DFT results

Calculations on Ti₂Cu₃ in P4/nmm with AM05 yield a magnetic moment of 0.1 Bohr magnetons per atom.